Calculated properties

DFT (r2SCAN) gives Cs2CoF5 (space group No. 42) a calculated density of 3.66 g/cm3, an energy relative to competing phases of 69 meV per atom and a cohesive energy Ec of 3.93 eV/atom. DFT (r2SCAN) gives M'-type gadolinium orthotantalate a calculated density of 8.81 g/cm3, an energy relative to competing phases of -63 meV per atom and a cohesive energy Ec of 7.40 eV/atom.